DFT results

Compound; System; Method; Remark; Log10 of the backward rate constant in s⁻¹ (300 °C, per site at unit coverages)
Cl transfer from adsorbed SiClN(CH3)2 to the Si/Ti-terminated C54-TiSi2(131) surface (unit cell with a < b < c) to give SiN(CH3)2* and Cl*; -; harmonic transition-state theory on RPBE//rev-vdW-DF2; "no saddle, as the path falls straight to the products; a reactant or product has no intact minimum"; 7.4
the reaction Al(acac)I2* → Al(acac)I* + I* on Al/Rh-terminated RhAl(110); acac: acetylacetonate; harmonic transition-state theory on r2SCAN+rVV10//rev-vdW-DF2; "the same calculation in rev-vdW-DF2 missed its lab check on barriers; a pose with a barely broken bond is lower; the barrier may be too low, as DFT didn't follow the whole path"; 10.7
BH3* → BH2* + H* on Rh(111) already carrying 7.0 × 10¹⁴ Cl adatoms/cm²; 1.01 nm² cell; harmonic transition-state theory on rev-vdW-DF2; this method missed its lab check on clean surfaces' barriers; 10.0
the reaction Mo(CH3C(CH2)(CH3)N)((CH3)3CN)* → Mo((CH3)3CN)* + CH3C(CH2)(CH3)N* on Mo(110); -; harmonic transition-state theory on optB88-vdW//rev-vdW-DF2; "the same calculation in rev-vdW-DF2 missed its lab check on barriers; a bond is so stretched that an adsorbate may be little more than its pieces; a ligand is bound by another atom than usual; the saddle has no imaginary mode on a rigid slab; the barrier may be too low, as DFT didn't follow the whole path"; 5.8